Calculated properties

compound  symmetry  system  theory  remark  result
gaseous MoO2(NH2)(iPr-amd)  -  name: amido(N,N'-diisopropylacetamidinato)dioxomolybdenum  ωB97X-D3(BJ)  -  maximum N-Mo-O angle 122 deg; angle between two Mo–O bonds 113 deg
Bi-for-Ni substitution in amorphous Ni60Nb40  -  averaged over sites  PBEsol on r²SCAN geometries  the same calculation in r2SCAN missed its lab check; a learned potential made the glass; only 1 site gave a value; sites were chosen for an easy hop of the host's atom  vacancy-assisted diffusion activation energy measured from the Ni self-diffusion value (difference of migration barriers, less the binding to the vacancy) -0.58 eV
amorphous Ga2O3  -  O atom (bonded to 3 Ga at 1.83 to 1.89 Å), defect-free, quenched sample 7  r²SCAN with semicore states  such values missed their lab check; a learned potential made the glass  nuclear quadrupole coupling constant C_Q of ¹⁷O 4.92 MHz
gas-phase ion-pair formation e⁻ + S(NMe2)2 → S(NMe2)⁻ + NMe2⁺ (rearranged) + e⁻  -  -  B2GP-PLYP-D3(BJ)//ωB97X-D3(BJ)  not checked against measurements  thermochemical threshold Eth(0 K) 6.63 eV
Al3Hf  I4/mmm, no. 139  freestanding [001]-oriented nanowire, 0.77 nm in diameter,, D022, Al18Hf6 per repeat unit (24 atoms), T = 300 K, conduction along the nanowire axis  PBEsol + non-self-consistent spin-orbit coupling on rescaled r²SCAN geometries  not checked against measurements; partly reconstructed from the ideal cut; functionals differ widely on its moments; its moments gain little, and may vanish with more k-points; very sensitive to the Fermi level  G_ball 2.45 G₀; ballistic electrical conductance divided by cross-section area 0.412 ×10¹⁵ S/m²; (G_bal/A)/(G_bal/A)_bulk 0.875; fraction of bulk conductivity at the same constant scattering time 0.344
clean InP(110) slab  -  band of the antisymmetric C-H stretch of CH3 bonded to Si (6 modes per cell) at the reacting site after the step SiMe3(NMe2) → SiMe3* + NMe2*, computational cell 1.5 nm² in area  GGA-PBEsol  not checked against measurements; the product may have lower forms; rough, from few k-points  IR intensity per cell summed over both in-plane directions 15 km/mol
adsorbate-free Pt (111) facet  -  C atom (bonded to 3 H and C) of intact adsorbed EtOH, 0.94 nm⁻² coverage  PBEsol ΔSCF on r²SCAN+rVV10 geometries  not checked against measurements  core-level C 1s binding-energy shift (relative to C bonded to 3 H and C in gaseous EtOH, after adding the adsorbate-free surface's work function) -0.94 eV
InGaZnO4  P2/m, no. 10  (Sn_{Ga}–N_{O}) defect complex, ordered cation arrangement, O site bonded to 2 Ga and 2 Zn at 2.03 Å on average, net magnetization 1 μB (q = +3), 0 μB (q = +2)  DD-r²SCAN  one charge is never the lowest (negative U); the pair isn't bound at some charges; such values missed their lab check  free-to-bound emission linewidth at 0 K (electron capture in charge state +3) 0.55 eV
In adatom at a close-packed Au(100) step  -  -  r²SCAN+rVV10  this method missed its lab check on barriers  activation energy for adatom hopping on the upper terrace 0.443 eV; diffusion barrier for hopping along the lower step edge 0.304 eV; hopping barrier for interlayer transport down the step, measured from the upper-edge site 0.533 eV; ESB for a descending hop (descent transition state relative to terrace transition state) 0.142 eV; energy barrier for an adatom at the upper step edge to descend by exchange with a step-edge atom 0.452 eV; Ehrlich–Schwöbel barrier via atomic exchange (saddle-point energy at the step minus that on the terrace) 0.061 eV
In-Ga-Zn oxide (amorphous, 1:3:6 metal atomic ratio)  -  Zn atom (bonded to 4 O; 2.97 Å from the defect) at interstitial H (charge +1; as a hydroxyl; nearest metals Zn at 2.4 Å, Zn at 2.4 Å, Zn at 2.5 Å, Ga at 2.6 Å and Zn at 2.6 Å)  r²SCAN  not checked against measurements; a learned potential made the glass; without the cell's charged background, about 0.2 eV higher per unit of positive charge; with the core hole its sign may differ  initial-state Zn 1s core-level shift (CLS) from the mean Zn binding energy in the defect-free film 0.08 eV; change in the atom's initial-state Zn 1s binding energy on introducing the defect -0.17 eV
the reaction Al(CH3CH(CH2)CH3)3Br* → Al(CH3CH(CH2)CH3)2Br* + CH3CH(CH2)CH3* on Al-terminated D023-ZrAl3(110)  -  -  rev-vdW-DF2  this method missed its lab check; only an estimate, as no saddle converged  energy barrier for the surface reaction from the adsorbed initial state 0.30 eV
reaction Si2Cl6* → 2 SiCl3* on Si-terminated IrSi(011) (axes b < a < c) precovered with 7.6 Cl per nm²  -  slab area 1.57 × 10⁻¹⁴ cm² per cell  harmonic transition-state theory on optB88-vdW//rev-vdW-DF2  the same calculation in rev-vdW-DF2 missed its lab check on clean surfaces' barriers; the layer rearranges into a higher form than its reference, and a lower one may exist; only an estimate, as no saddle converged; may be too fast, as any rise to the separated fragments isn't counted  log10(k1/s⁻¹), forward step, T = 200 °C -24.5; log10(k1/s⁻¹), forward step, T = 300 °C -18.2; log10(k1/s⁻¹), forward step, T = 400 °C -13.8; log10 of the reactive uptake coefficient at 300 °C, excluding site blocking by the layer -30.2